crystal  case  theory  remark  result
gas-phase reaction CoCp2 → CoCp + Cp  -  ωB97M(2)//PBE0-D3(BJ)  not checked against measurements; far from the other functionals; a ground state's spin is unsure  bond dissociation enthalpy at 298 K 456.6 kJ/mol
gas-phase reaction RhCp(cod) → RhCp + cod  cod: 1,5-cyclooctadiene  r2SCAN-D4//PBE0-D3(BJ)  not checked against measurements  bond dissociation enthalpy at 298 K 382.0 kJ/mol
gas-phase reaction Pt(EtCp)Me3 → PtMe3 + EtCp  -  r2SCAN-D4//PBE0-D3(BJ)  not checked against measurements  bond dissociation enthalpy at 298 K 277.3 kJ/mol
gas-phase reaction SnF4(NHMe2) → SnF4 + HNMe2  -  CCSD(T)//PBE0-D3(BJ)  not checked against measurements  bond dissociation enthalpy at 298 K 141.5 kJ/mol
the gas-phase reaction Sr(triaz)2 → Sr(triaz) + triaz  triaz: 1,3-diisopropyltriazenido  PBE0-D3(BJ)  not checked against measurements  bond dissociation enthalpy at 298 K 378.9 kJ/mol; reaction entropy at 298 K and 1 bar 196 J/(mol K)
gas-phase reaction LiBr → Li + Br  -  PBE0-D3(BJ)  not checked against measurements  bond dissociation enthalpy at 298 K 395.8 kJ/mol; reaction entropy at 298 K and 1 bar 90 J/(mol K)
gas-phase reaction SnEtCl3 → SnEtCl2 + Cl  -  ωB97M-V//PBE0-D3(BJ)  -  bond dissociation enthalpy at 298 K 367.3 kJ/mol; Gibbs energy of reaction at 298 K and 1 bar 327 kJ/mol; Gibbs energy of reaction at 500 K and 1 bar 298 kJ/mol; Gibbs energy of reaction at 700 K and 1 bar 269 kJ/mol
gas-phase reaction GeMe3(NH2) → GeMe3 + NH2  -  ωB97M-V//PBE0-D3(BJ)  not checked against measurements  bond dissociation enthalpy at 298 K 370.5 kJ/mol; Gibbs energy of reaction at 298 K and 1 bar 324 kJ/mol; Gibbs energy of reaction at 500 K and 1 bar 293 kJ/mol; Gibbs energy of reaction at 700 K and 1 bar 262 kJ/mol
gas-phase reaction Cu(nacnac)(PF3) → Cu(nacnac) + PF3  nacnac: N,N'-dimethyl-2,4-pentanediiminato  r2SCAN-D4//PBE0-D3(BJ)  this method missed its lab check  bond dissociation enthalpy at 298 K 153.9 kJ/mol
gas-phase reaction SiF3(NHtBu) → SiF3 + NHtBu  -  r2SCAN-D4//PBE0-D3(BJ)  not checked against measurements  bond dissociation enthalpy at 298 K 443.1 kJ/mol
the gas-phase reaction Mg(dmae)2 → Mg(dmae) + dmae  dmae: 2-dimethylaminoethoxo  r2SCAN-D4//PBE0-D3(BJ)  not checked against measurements  bond dissociation enthalpy at 298 K 441.1 kJ/mol
the gas-phase reaction Ta(nPr)F4 → TaF4 + nPr  -  ωB97M-V//PBE0-D3(BJ)  -  bond dissociation enthalpy at 298 K 275.7 kJ/mol; Gibbs energy of reaction at 298 K and 1 bar 220 kJ/mol; Gibbs energy of reaction at 500 K and 1 bar 181 kJ/mol; Gibbs energy of reaction at 700 K and 1 bar 143 kJ/mol
gas-phase reaction SnH3F → SnH3 + F  -  ωB97M(2)//PBE0-D3(BJ)  -  bond dissociation enthalpy at 298 K 490.8 kJ/mol
gas-phase reaction Ru(acac)2(cod) → Ru(acac)2 + cod  acac: acetylacetonato, cod: 1,5-cyclooctadiene  ωB97M(2)//PBE0-D3(BJ)  not checked against measurements; far from the other functionals  bond dissociation enthalpy at 298 K 273.3 kJ/mol
the gas-phase reaction SnMe3(NiPr2) → SnMe3 + NiPr2  -  r2SCAN-D4//PBE0-D3(BJ)  not checked against measurements  bond dissociation enthalpy at 298 K 228.4 kJ/mol
the gas-phase reaction AsF3 → AsF2 + F  -  CCSD(T)//PBE0-D3(BJ)  -  bond dissociation enthalpy at 298 K 480.1 kJ/mol
gas-phase reaction Pd(dmap)2 → Pd(dmap) + dmap  dmap: 1-dimethylamino-2-propoxo  r2SCAN-D4//PBE0-D3(BJ)  not checked against measurements  bond dissociation enthalpy at 298 K 393.3 kJ/mol
gas-phase reaction PMe2(SMe) → PMe2 + SMe  -  ωB97M(2)//PBE0-D3(BJ)  not checked against measurements  bond dissociation enthalpy at 298 K 282.9 kJ/mol
gas-phase reaction BaH2 → BaH + H  -  ωB97M-V//PBE0-D3(BJ)  not checked against measurements  bond dissociation enthalpy at 298 K 251.7 kJ/mol; Gibbs energy of reaction at 298 K and 1 bar 224 kJ/mol; Gibbs energy of reaction at 500 K and 1 bar 205 kJ/mol; Gibbs energy of reaction at 700 K and 1 bar 185 kJ/mol
gas-phase reaction TiCl3(StBu) → TiCl3 + StBu  -  PBE0-D3(BJ)  not checked against measurements  bond dissociation enthalpy at 298 K 260.5 kJ/mol; reaction entropy at 298 K and 1 bar 177 J/(mol K)
gas-phase reaction ZnH(OSiMe3) → ZnH + OSiMe3  -  CCSD(T)//PBE0-D3(BJ)  not checked against measurements  bond dissociation enthalpy at 298 K 474.0 kJ/mol
gas-phase reaction Hf(MeCp)(OiPr)3 → Hf(MeCp)(OiPr)2 + OiPr  -  r2SCAN-D4//PBE0-D3(BJ)  not checked against measurements  bond dissociation enthalpy at 298 K 452.8 kJ/mol
gas-phase reaction Ir(hfac)(C2H4)2 → Ir(hfac)(C2H4) + C2H4  hfac: hexafluoroacetylacetonato  CCSD(T)//PBE0-D3(BJ)  not checked against measurements  bond dissociation enthalpy at 298 K 239.4 kJ/mol
gas-phase reaction Ta(NtBu)(OMe)3 → Ta(NtBu)(OMe)2 + OMe  -  ωB97M-V//PBE0-D3(BJ)  not checked against measurements  bond dissociation enthalpy at 298 K 465.3 kJ/mol; Gibbs energy of reaction at 298 K and 1 bar 403 kJ/mol; Gibbs energy of reaction at 500 K and 1 bar 360 kJ/mol; Gibbs energy of reaction at 700 K and 1 bar 316 kJ/mol